DFT results

At the PBE level, HfZrN2 (Pmmn) shows a cell volume per atom of 12.0 A^3/atom. According to PET-MAD-S 1.6 (machine-learned potential), monoclinic ordered Hf₀.₅Zr₀.₅Si₀.₇₅Ge₀.₂₅ (Pm, no. 6) ((001)-plane biaxial strain: +1.2%) has a cell volume per atom of 17.8 A^3/atom. At the PET-OMat-S (machine-learned potential) level, monoclinic HfZrCoP (P2₁/m, no. 11) (-2.25% axial strain in the [100] direction) shows a cell volume per atom of 16.3 A^3/atom. At the r2SCAN level, rhombohedral ordered Hg₀.₅Zn₀.₅S₀.₅Te₀.₅ (R3m, no. 160) shows a cell volume per atom of 27.1 A^3/atom. According to PET-MAD-S 1.6 (machine-learned potential), orthorhombic Ru₃C (Cmcm, no. 63) (at p = 6 GPa) has a cell volume per atom of 11.4 A^3/atom. According to r2SCAN, trigonal RuCu₉Al₂ (P-3m1, no. 164) (at p = 7.5 GPa) has a cell volume per atom of 11.6 A^3/atom. At the MACE-MPA-0 (machine-learned potential) level, orthorhombic AuCdPb₈ (C222, no. 21) shows a cell volume per atom of 31.0 A^3/atom. According to r2SCAN, tetragonal Ta₃Ga₂ (P4/mbm, no. 127) has a cell volume per atom of 16.5 A^3/atom.